Simulation summary

[HSE06] rutile TiO2 (space group P42/mnm), Mo on Ti's site, charge -1, spin 3/2, about D2h symmetry, nucleus: Ti with 6 O at 1.90 to 2.01 Å, 2.95 Å from the atom with the most spin, mean of 2 alike (remark: hardly checked against measurements for such a metal; much of the isotropic part may be the PAW potential's error; the orbital term is left out, and may be large): A_iso(⁴⁷Ti) = -0.45 MHz
[r2SCAN on HSE06 geometries] monoclinic HfO2 (space group P21/c), S on O's site next to Ti on Hf's site, charge -2, spin 1, on the O site with 3 Hf at a mean 2.08 Å, about C1 symmetry, nucleus: Ti with 6 O at 2.16 to 2.31 Å and 1 S at 2.33 Å, part of the defect and with the most spin (remark: transition-metal guests' couplings missed their lab check; much of the isotropic part may be the PAW potential's error; the orbital term is left out, and may be large; in a test radical the isotropic part was over 25% off the all-electron value): A_iso(⁴⁷Ti) = 16.9 MHz
[PBEsol on HSE06 geometries] tetragonal O₃SrTi (space group I4/mcm, #140), substitutional Mo on the Ti site, charge -1, spin 3/2, about C4h symmetry, nucleus: Ti with 6 O at 1.88 to 1.99 Å, 3.9 Å from the atom with the most spin, mean of 6 alike (remark: hardly checked against measurements for such a metal; much of the isotropic part may be the PAW potential's error; some of the distortion may be the host's own; the orbital term is left out, and may be large): A_iso(⁴⁷Ti) = 1.90 MHz